| Crystal | Symmetry | Theory | Remark | Result |
|---|---|---|---|---|
| BaZnMnF7 | P2_1/c | HSE06 hybrid DFT | - | largest magnitude of the magnetisation integrated over one Mn-centred atomic sphere 3.25 μB |
| Ba4IrSe | C2/m | r2SCAN+rVV10 | - | real permittivity ε′ at 633 nm 2.8; ε_2 at 633 nm 4.7 |
| Li5PS4F2 | Amm2 | r2SCAN meta-GGA | - | average volume per atom 14.9 Å^3/atom |
| W3NiIr4 | I4/mmm | r2SCAN meta-GGA | - | main component V_zz of the EFG tensor at Ni 0.32 ×10²¹ V/m²; asymmetry parameter η of the Ni EFG tensor 0.00; Ni quadrupolar coupling constant C_Q (absolute value) 1.27 MHz; max. NQR freq. (Ni) 0.635 MHz |
| IrZn6 | Cmmm | r2SCAN meta-GGA | - | interband contribution to ε_2 at 0.5 eV 39; interband contribution to ε_2 at 0.75 eV 37; interband contribution to ε_2 at 1 eV 30; interband contribution to ε_2 at 1.25 eV 23; interband contribution to ε_2 at 1.5 eV 17; interband contribution to ε_2 at 2 eV 12 |
| KCdGeP2 | P-1 | r2SCAN+rVV10 | - | theoretical direct gap E_g^dir 1.40 eV |
| NdCrS3 | Pnma | r2SCAN meta-GGA | - | elastic constant C44 59.7 GPa; elastic constant C55 54.9 GPa; elastic constant C66 70.7 GPa |
| SrCuScTe3 | Cmcm | HSE06 hybrid DFT | - | theoretical band gap 0.92 eV |
| Ta5NbMo6 | Immm | r2SCAN meta-GGA | - | Ta 5d contribution to N(E_F) in states per eV per Ta atom 0.36; Nb 4d contribution to N(E_F) in states per eV per Nb atom 0.36; Mo 4d contribution to N(E_F) in states per eV per Mo atom 0.57 |
| BaC8 | P6/mmm | r2SCAN meta-GGA | - | interband contribution to ε_2 at 0.5 eV 55; interband contribution to ε_2 at 0.75 eV 12; interband contribution to ε_2 at 1 eV 7.1; interband contribution to ε_2 at 1.25 eV 4.0; interband contribution to ε_2 at 1.5 eV 5.4; interband contribution to ε_2 at 2 eV 2.5 |
| SrVCoAs2 | I-4m2 | r2SCAN meta-GGA | - | absorption cross section per unit volume of a small sphere in water from 400 to 700 nm 13 μm²/μm³; absorption cross section per unit volume of a small sphere in water from 700 to 1350 nm 5.3 μm²/μm³ |
| TlMnCl4 | Cccm | r2SCAN+U+rVV10 shifted to the HSE06 gap | - | index of refraction along a at a wavelength of 589 nm 1.83; refractive index n_b at 589 nm 1.78; c-axis refractive index at 589 nm 1.67 |
| CsKWS4 | P21/m | HSE06 hybrid DFT | - | theoretical band gap 2.89 eV |
| Na3DyBi2Se6 | C2/m | HSE06 hybrid DFT | 4f levels left out | theoretical direct gap E_g^dir 2.66 eV |
| La2AuIn | Fm-3m | r2SCAN meta-GGA | - | elastic constant C11 71.4 GPa; elastic constant C12 50.2 GPa; elastic constant C44 16.6 GPa |
| CaMgPd2Ge2 | P-3m1 | r2SCAN meta-GGA | - | Mg quadrupolar coupling constant C_Q (absolute value) 5.43 MHz; max. NQR freq. (Mg) 1.63 MHz; main component V_zz of the EFG tensor at Pd 3.54 ×10²¹ V/m²; asymmetry parameter η of the Pd EFG tensor 0.00; Pd quadrupolar coupling constant C_Q (absolute value) 56.4 MHz; max. NQR freq. (Pd) 16.9 MHz |